At the HSE level, the (010) face of Sn₂Ge₃Se₂Te₃ in Cm, no. 8 (thickness t = 8.3 Å) shows a calculated band gap of 1.00 eV.
According to GGA-PBE, the (101̄0) face of wurtzite GaAs in P6₃mc, no. 186 (thickness t = 13.7 Å) has a calculated band gap of 0.84 eV. In the lab, bulk GaAs (F-43m) shows a band gap of 1.43 eV (bulk).
At the PBE0 level, tetragonal perovskite SrHfO₃ shows a calculated band gap of 6.34 eV. Measurements on SrHfO3 (cubic perovskite, Pm-3m) find a band gap of 6.1 eV.
At the GGA-PBEsol level, HfZrGeSi₃N₈ in Pm, no. 6 shows a calculated band gap of 2.19 eV.
At the HSE06@PBE level, the (010) face of ordered Ga₀.₈Al₀.₂As in Cm, no. 8 (thickness t = 4.1 Å) shows a calculated band gap of 2.29 eV. As measured, Ga0.8Al0.2As (alloy, F-43m) has a band gap of 1.76 eV (film, low temperature, -400 mV bias, photocurrent onset).
According to LDA, the (100) face of PbSn₄Se₅ in I4/mmm, no. 139 (thickness t = 8.5 Å) has a calculated band gap of 0.69 eV.
According to HSE06@PBE, the (010) face of ordered In₀.₄Ga₀.₆P in Cm, no. 8 (thickness t = 4.0 Å) has a calculated band gap of 2.57 eV. In the lab, In0.4Ga0.6P (alloy, F-43m) shows an optical gap of 1.85 eV (continuous film 3-3.5 nm thick on GaP(111), ion-implanted and annealed, light absorption edge extrapolation).
According to GGA-PBEsol, a sheet of SnPtSeS₃ has a calculated band gap of 1.18 eV.